When HfNi5Sb [P4/mmm] is calculated with r2SCAN, the Sb 5p orbital occupancy per atom is 3.7 and the occupied Sb 5p band center relative to the Fermi level is -4.40 eV.
We ran r²SCAN+rVV10 on PtRh3Te8 [C2/m] and found that its Pt 5d orbital occupancy per atom is 8.9, its occupied Pt 5d band center relative to the Fermi level is -3.92 eV, its Rh 4d orbital occupancy per atom is 8.4, its occupied Rh 4d band center relative to the Fermi level is -2.59 eV, its Te 5s orbital occupancy per atom is 1.8 and its occupied Te 5s band center relative to the Fermi level is -11.52 eV.
When BiHgTe3Tl [Cmcm] is calculated with r²SCAN+rVV10, the Hg 5d orbital occupancy per atom is 9.9, the DOS-weighted average of E − E_VBM over occupied Hg 5d states is -6.86 eV, the Te 5s orbital occupancy per atom is 1.9, the DOS-weighted average of E − E_VBM over occupied Te 5s states is -10.54 eV, the Te 5p orbital occupancy per atom is 4.5 and the DOS-weighted average of E − E_VBM over occupied Te 5p states is -1.89 eV.
When La2CuSn [P21/m] is calculated with r2SCAN, the Sn 5s orbital occupancy per atom is 1.4, the occupied Sn 5s band center relative to the Fermi level is -7.28 eV, the Sn 5p orbital occupancy per atom is 3.1 and the occupied Sn 5p band center relative to the Fermi level is -1.82 eV.
We ran r2SCAN on Ag2AuIn [F-43m] and found that its Ag 4d orbital occupancy per atom is 9.8, its occupied Ag 4d band center relative to the Fermi level is -5.02 eV, its Au 5d orbital occupancy per atom is 9.7, its occupied Au 5d band center relative to the Fermi level is -4.82 eV, its In 5s orbital occupancy per atom is 1.4 and its occupied In 5s band center relative to the Fermi level is -6.13 eV.
When Gd11In9Ni4 [Cmmm] is calculated with r2SCAN, the In 5s orbital occupancy per atom is 1.1, the occupied In 5s band center relative to the Fermi level is -5.74 eV, the In 5p orbital occupancy per atom is 2.2 and the occupied In 5p band center relative to the Fermi level is -2.04 eV.
We ran r2SCAN on Al7Mo2Zn2 [C2/m] and found that its Mo 4d orbital occupancy per atom is 5.9, its occupied Mo 4d band center relative to the Fermi level is -2.51 eV, its Zn 3d orbital occupancy per atom is 9.9, its occupied Zn 3d band center relative to the Fermi level is -8.15 eV, its Al 3p orbital occupancy per atom is 2.2 and its occupied Al 3p band center relative to the Fermi level is -4.17 eV.
We ran r2SCAN on AlBaFGe [P4/nmm] and found that its Ba 5p orbital occupancy per atom is 5.9, its occupied Ba 5p band center relative to the Fermi level is -13.53 eV, its Al 3p orbital occupancy per atom is 1.9, its occupied Al 3p band center relative to the Fermi level is -4.53 eV, its Ge 4s orbital occupancy per atom is 1.4 and its occupied Ge 4s band center relative to the Fermi level is -7.92 eV.
When FeH2Na2O6P2 [Pnma] is calculated with r²SCAN+U, the Fe 3d orbital occupancy per atom is 6.2, the DOS-weighted average of E − E_VBM over occupied Fe 3d states is -3.25 eV, the H 1s orbital occupancy per atom is 1.1, the DOS-weighted average of E − E_VBM over occupied H 1s states is -5.77 eV, the P 3p orbital occupancy per atom is 1.5 and the DOS-weighted average of E − E_VBM over occupied P 3p states is -7.05 eV.
We ran r²SCAN+U on cubic CrO6SbSr2 and found that its O 2p orbital occupancy per atom is 5.2 and its DOS-weighted average of E − E_VBM over occupied O 2p states is -3.05 eV.
When BiCo2Sc6 [Immm] is calculated with r2SCAN, the Bi 6p orbital occupancy per atom is 4.0 and the occupied Bi 6p band center relative to the Fermi level is -3.60 eV.
When Cs3LaNb2O8 [P-3m1] is calculated with r2SCAN, the Nb 4d orbital occupancy per atom is 2.8, the DOS-weighted average of E − E_VBM over occupied Nb 4d states is -2.31 eV, the O 2p orbital occupancy per atom is 4.9 and the DOS-weighted average of E − E_VBM over occupied O 2p states is -1.19 eV.
We ran r²SCAN+U on BiMnO6Sb [P-31c] and found that its Bi 6s orbital occupancy per atom is 1.8, its DOS-weighted average of E − E_VBM over occupied Bi 6s states is -8.38 eV, its Bi 6p orbital occupancy per atom is 1.2, its DOS-weighted average of E − E_VBM over occupied Bi 6p states is -4.37 eV, its Mn 3d orbital occupancy per atom is 4.8 and its DOS-weighted average of E − E_VBM over occupied Mn 3d states is -4.34 eV.
When Ba2CuO6W [C2] is calculated with r²SCAN+U, the O 2p orbital occupancy per atom is 5.1 and the DOS-weighted average of E − E_VBM over occupied O 2p states is -2.40 eV.
We ran r2SCAN on La6Pt2Ru [P21/c] and found that its Pt 5d orbital occupancy per atom is 8.9 and its occupied Pt 5d band center relative to the Fermi level is -3.55 eV.
When AgGa2Yb [Pnma] is calculated with r2SCAN, the Yb 5d orbital occupancy per atom is 2.0, the occupied Yb 5d band center relative to the Fermi level is -3.40 eV, the Yb 4f orbital occupancy per atom is 13.7, the occupied Yb 4f band center relative to the Fermi level is -0.30 eV, the Ag 4d orbital occupancy per atom is 9.7 and the occupied Ag 4d band center relative to the Fermi level is -5.19 eV.
When Ce3Pb2PdPt2Tl [Amm2] is calculated with r2SCAN, the Pb 6s orbital occupancy per atom is 1.5, the occupied Pb 6s band center relative to the Fermi level is -8.97 eV, the Pb 6p orbital occupancy per atom is 2.6 and the occupied Pb 6p band center relative to the Fermi level is -2.62 eV.
When Sr3MgGe2 [Ibam] is calculated with r2SCAN, the Ge 4s orbital occupancy per atom is 1.7, the DOS-weighted average of E − E_VBM over occupied Ge 4s states is -7.42 eV, the Ge 4p orbital occupancy per atom is 4.4 and the DOS-weighted average of E − E_VBM over occupied Ge 4p states is -1.07 eV.
We ran r2SCAN on Au3Si [Pmmn] and found that its Au 5d orbital occupancy per atom is 9.6, its occupied Au 5d band center relative to the Fermi level is -4.96 eV, its Si 3p orbital occupancy per atom is 2.9 and its occupied Si 3p band center relative to the Fermi level is -4.68 eV.
We ran r2SCAN on Au2PdSr4 [Cm] and found that its Pd 4d orbital occupancy per atom is 9.7, its occupied Pd 4d band center relative to the Fermi level is -2.64 eV, its Au 5d orbital occupancy per atom is 9.9 and its occupied Au 5d band center relative to the Fermi level is -4.78 eV.
When dittmarite-type KMnPO4·H2O is calculated with r²SCAN+U, the K 3p orbital occupancy per atom is 6.0, the DOS-weighted average of E − E_VBM over occupied K 3p states is -12.48 eV, the Mn 3d orbital occupancy per atom is 5.2, the DOS-weighted average of E − E_VBM over occupied Mn 3d states is -2.04 eV, the H 1s orbital occupancy per atom is 0.4 and the DOS-weighted average of E − E_VBM over occupied H 1s states is -8.44 eV.
When Au2GaSe4Ta2 [P3m1] is calculated with r²SCAN+rVV10, the Au 5d orbital occupancy per atom is 9.6, the occupied Au 5d band center relative to the Fermi level is -4.43 eV, the Ga 4s orbital occupancy per atom is 1.3, the occupied Ga 4s band center relative to the Fermi level is -6.73 eV, the Ga 4p orbital occupancy per atom is 2.2 and the occupied Ga 4p band center relative to the Fermi level is -4.31 eV.
When CrZr5 [C2/m] is calculated with r2SCAN, the Zr 4d orbital occupancy per atom is 3.1, the occupied Zr 4d band center relative to the Fermi level is -1.43 eV, the Cr 3d orbital occupancy per atom is 4.8 and the occupied Cr 3d band center relative to the Fermi level is -2.36 eV.
When PdSbO4 [Pnc2] is calculated with r2SCAN, the O 2p orbital occupancy per atom is 5.0 and the occupied O 2p band center relative to the Fermi level is -4.37 eV.